CoNi4Al5(110) surface (space group P4/mmm, tetragonal), thickness t = 8.0 Å
functional: r²SCAN
remark: doubtful: it includes the strain energy of another functional's geometry
surface energy σ: 1.90 J/m²

Ti4H5 (space group P-42m, tetragonal), neutral V_H (site 1 of 3), 36-atom supercell
functional: GGA-PBE
DOS within ~0.4 eV of EF: 0.573 states/eV per atom

In (space group Cmcm, orthorhombic)
functional: r²SCAN
DOS within ~0.4 eV of EF: 0.450 states/eV per atom

KH2PO3Te (space group Cm, monoclinic), As_P, 1/4 substitution
functional: GGA-PBEsol
energy of substitution: 2.52 eV